Relaxed structures from a DFT study of a vacancy of Si next to interstitial F in SiC (P63mc); 4H polytype, on the Si site with 4 C at 1.88 to 1.89 Å

They can include metastable forms, forms that only their symmetry keeps from distorting, and reference structures, such as a clean host or a free molecule. Many lattices were held, and may come from another functional. Learned potentials proposed many of the starting structures, and made any amorphous part.

A supercell with the defect (80 C, 1 F and 79 Si atoms, charge -3), relaxed in r2SCAN:
160
Lattice="-6.1558 10.6622 0 7.6948 -2.6655 -10.0772 -12.3116 -5.3311 0" pbc="T T T"
Si -3.046 5.303 -10.072
C -6.157 -5.331 -8.185
C -3.077 -5.329 -8.193
C -7.697 -2.655 -8.185
C -4.624 -2.667 -8.187
C -1.539 -2.663 -8.194
C 4.621 -2.661 -8.184
C -9.234 0.002 -8.188
C -6.154 0.004 -8.192
C -3.075 0.002 -8.189
C 0.001 0.01 -8.189
C 3.079 0.008 -8.186
C -10.763 2.665 -8.184
C -7.691 2.665 -8.19
C -4.613 2.671 -8.189
C -1.54 2.679 -8.185
C 1.536 2.67 -8.191
C -6.155 5.337 -8.195
C -3.076 5.343 -8.188
C 0 5.339 -8.188
C 1.542 -2.646 -7.852
Si -4.617 -6.218 -7.561
Si -6.161 -3.556 -7.562
Si -3.066 -3.545 -7.569
Si 0.026 -3.523 -7.551
Si -7.693 -0.885 -7.556
Si -4.613 -0.887 -7.561
Si -1.522 -0.892 -7.566
Si 1.538 -0.903 -7.551
Si 4.602 -0.891 -7.562
Si -9.231 1.778 -7.554
Si -6.15 1.779 -7.556
Si -3.074 1.779 -7.559
Si -0.004 1.771 -7.562
Si 3.073 1.769 -7.566
Si 1.534 4.442 -7.562
Si -7.688 4.452 -7.562
Si -4.615 4.461 -7.563
Si -1.546 4.454 -7.553
Si -0.007 7.12 -7.56
Si -3.102 7.142 -7.544
C -7.7 -6.22 -5.655
C -6.16 -3.558 -5.668
C -3.083 -3.557 -5.672
C -9.238 -3.546 -5.669
C -10.777 -0.889 -5.669
C -7.691 -0.886 -5.666
C -4.618 -0.889 -5.669
C -1.532 -0.891 -5.665
C -12.3 1.778 -5.658
C -9.228 1.774 -5.663
C -6.153 1.776 -5.667
C -3.08 1.777 -5.665
C -0.009 1.786 -5.66
C -10.772 4.44 -5.662
C -7.698 4.439 -5.673
C -1.538 4.441 -5.656
C -4.617 4.453 -5.667
C 1.537 -0.831 -5.627
C -6.199 7.084 -5.635
C -3.034 7.086 -5.628
Si -7.703 -2.668 -5.052
Si -4.613 -2.669 -5.053
Si -4.618 8.002 -5.131
Si -9.243 -5.321 -5.03
Si -6.16 -5.336 -5.041
Si -1.542 -2.672 -5.031
Si -12.312 0.001 -5.034
Si -9.234 -0.007 -5.037
Si -6.152 0.002 -5.015
Si -3.071 -0.007 -5.039
Si 0.003 0.01 -5.024
Si -13.845 2.658 -5.026
Si -10.764 2.661 -5.031
Si -7.688 2.669 -5.038
Si -4.618 2.676 -5.038
Si -1.544 2.666 -5.03
Si 1.533 2.665 -5.04
Si -9.229 5.331 -5.041
Si -6.164 5.334 -5.027
Si -3.071 5.335 -5.021
C -10.777 -2.67 -3.15
C -7.702 -2.685 -3.174
C -4.608 -2.681 -3.177
C -9.24 -0.018 -3.172
C -3.075 -0.014 -3.171
C -7.683 2.673 -3.176
C -4.624 2.674 -3.173
C -12.305 5.324 -3.15
C -9.228 5.325 -3.154
C -4.617 7.996 -3.178
C -9.229 -5.332 -3.142
C -12.314 -0.002 -3.146
C -6.156 -0.005 -3.133
C -0.009 0.003 -3.136
C -13.841 2.668 -3.137
C -10.762 2.659 -3.142
C -1.549 2.66 -3.14
C -6.155 5.326 -3.142
C -3.08 5.323 -3.136
C -7.7 7.998 -3.142
Si -6.154 -1.794 -2.57
Si -7.693 -4.453 -2.522
Si -10.774 -4.448 -2.517
Si -12.32 -1.782 -2.514
Si -9.229 -1.777 -2.525
Si -3.082 -1.771 -2.521
Si -13.855 0.886 -2.514
Si -10.758 0.876 -2.5
Si -7.715 0.902 -2.475
Si -4.596 0.901 -2.472
Si -1.556 0.879 -2.495
Si -15.397 3.546 -2.53
Si -12.301 3.548 -2.51
Si -9.212 3.542 -2.5
Si -6.153 3.542 -2.515
Si -3.095 3.542 -2.493
Si -10.762 6.214 -2.526
Si -7.691 6.22 -2.518
Si -4.619 6.225 -2.526
Si -6.15 8.882 -2.528
C -6.157 -1.97 -0.69
C -7.943 1.041 -0.731
C -4.375 1.034 -0.725
C -10.751 -4.443 -0.622
C -12.316 -1.779 -0.621
C -9.229 -1.778 -0.631
C -13.862 0.905 -0.621
C -10.823 0.874 -0.612
C -1.49 0.877 -0.606
C -15.394 3.545 -0.627
C -12.305 3.555 -0.618
C -9.241 3.601 -0.612
C -6.155 3.56 -0.626
C -3.066 3.602 -0.605
C -13.854 6.184 -0.628
C -10.766 6.212 -0.632
C -7.694 6.23 -0.622
C -4.624 6.227 -0.625
C -9.233 8.892 -0.626
C -6.147 8.887 -0.625
F -6.203 -0.654 -0.152
Si -10.768 -2.658 -0.007
Si -7.726 -2.714 0
Si -15.391 0.018 0
Si -12.334 0.002 0
Si -9.211 0.036 -0.02
Si -3.099 0.038 -0.014
Si -7.698 2.637 -0.018
Si -4.611 2.636 -0.017
Si -13.846 2.67 -0.005
Si -10.756 2.66 -0.006
Si -1.552 2.66 -0.004
Si -18.446 5.334 0
Si -15.387 5.316 -0.004
Si -12.302 5.329 -0.001
Si -9.235 5.34 0
Si -6.16 5.321 -0.008
Si -7.697 8.009 -0.005
Si -4.62 7.992 -0.003
